{"compound": "dissociation of adsorbed MoO₂I into adsorbed MoOI and O on O-precovered Mo(110) (6.2 O atoms per nm²)", "system": "cell cross-section 1.12 nm^2", "method": "rev-vdW-DF2", "remark": "this method puts whole depositions too far uphill; the layer rearranges into a higher form than its reference, and a lower one may exist", "reaction energy E_rxn, non-interacting separate adsorbates [eV]": -0.53}
{"compound": "SiH₃CH₃* dissociation to SiH₂CH₃* + H* on the (101̄2) face of Si-terminated NbSi₂ carrying 3.9 N(CH₃)₂ per nm²", "system": "cell cross-section 1.53 nm^2", "method": "r2SCAN+rVV10//rev-vdW-DF2", "remark": "not checked against measurements; an adsorbed state may be short-lived; the surface itself rearranges", "reaction energy E_rxn, non-interacting separate adsorbates [eV]": -0.91}
{"compound": "clean Co(0001)", "system": "reaction SiHMe3 → SiMe3* + H* (dissociative adsorption), periodic surface cell, 0.84 nm²", "method": "RPBE//r2SCAN+rVV10", "remark": "not checked against measurements", "reaction energy relative to the separated reactants [eV]": -0.11, "reaction energy ΔE, separated reactants → product, at the most favorable site found [eV]": -0.21}
{"compound": "non-crystalline Ta₃N₅", "system": "reaction Ta-N + H2 → Ta-H + H-N of one molecule with one Ta-N bond, attack at the Ta of one TaN6 unit, on a typical 2.01 Å bond whose leaving N is shared by 4 Ta at 87°, 94° and 152° to it", "method": "r2SCAN+rVV10", "remark": "this method missed its lab check on reaction energies; a learned potential made the glass; other bonds change too; the search is unsure in glasses with a metal; the attacked bond doesn't fully break", "reaction energy relative to the gas-phase molecule and the pristine glass (negative = exothermic) [eV]": 1.15}
{"compound": "Al(CH₃)₂Cl* + NiCl₂* → Al(CH₃)₂Cl₂* + NiCl* on NiAl(100) (Al termination)", "method": "rev-vdW-DF2", "remark": "this method puts whole depositions too far uphill", "reaction energy E_rxn, non-interacting separate adsorbates [eV]": 0.36}
{"compound": "SiH₂I₂* dissociation to SiHI₂* + H* on the (111) face of Si-terminated CoSi₂ carrying 3.6 CO per nm²", "system": "cell cross-section 1.12 nm^2", "method": "rev-vdW-DF2", "remark": "not checked against measurements", "reaction energy E_rxn, non-interacting separate adsorbates [eV]": -0.62}
{"compound": "the reaction Al(CH3)Cl2* → Al(CH3)Cl* + Cl* on Al-terminated D023-ZrAl3(110)", "method": "rev-vdW-DF2", "remark": "this method puts whole depositions too far uphill", "reaction energy E_rxn, non-interacting separate adsorbates [eV]": 0.00}
{"compound": "decomposition of WO₂F₂* to WO₂F* + F* over silicon-terminated tetragonal WSi₂(112) with preadsorbed oxygen (4.8 atoms/nm²)", "system": "cell cross-section 1.24 nm^2", "method": "rev-vdW-DF2", "remark": "this method puts whole depositions too far uphill; the surface itself rearranges", "reaction energy E_rxn, non-interacting separate adsorbates [eV]": -0.49}
{"compound": "the reaction Cu(cyclo[CCHCHCHCH])* → Cu* + cyclo[CCHCHCHCH]* on Cu(111)", "method": "RPBE//rev-vdW-DF2", "remark": "this method puts whole depositions too far uphill; an adsorbate's ring lies on the surface, and has nearly left its metal", "reaction energy E_rxn, non-interacting separate adsorbates [eV]": 0.53}
{"compound": "reaction Al(Me-amd)(C2H5)* → Al(Me-amd)* + C2H5* on Al/Cu-terminated θ-CuAl2(101)", "system": "Me-amd: N,N'-dimethylacetamidinate", "method": "RPBE//rev-vdW-DF2", "remark": "this method puts whole depositions too far uphill", "reaction energy E_rxn, non-interacting separate adsorbates [eV]": 0.07}
{"compound": "reaction Ni(Me-amd)* + H* → Ni* + HMe-amd* on Ni/Si-terminated NiSi(010) (axes b < a < c)", "system": "HMe-amd: N,N'-dimethylacetamidine, Me-amd: N,N'-dimethylacetamidinate", "method": "optB88-vdW//rev-vdW-DF2", "remark": "this method puts whole depositions too far uphill", "reaction energy E_rxn, non-interacting separate adsorbates [eV]": 0.25}
{"compound": "amorphous Si₃N₄ substrate covered with NH₂ at 4.3 per nm² and NH at 4.3 per nm²", "system": "etch step (*N)3SiF + HF(g) → (*N)2SiF2 + *NH (HF breaking the Si-N back bond, with a neighbouring group of the surface as the proton's relay), Si site with initial bond lengths Si-F 1.60 Å and Si-N 1.73, 1.76, 1.78 Å, breaking the 1.78 Å bond, 1.16 nm² cell", "method": "RPBE//r2SCAN+rVV10", "remark": "not checked against measurements; its edge-sharing tetrahedra may be unusually reactive; one patch of a glass that a learned potential made; one site of one small amorphous model; the surface is metastable, as it has a lower form", "reaction energy from separated reactants to product [eV]": -1.58}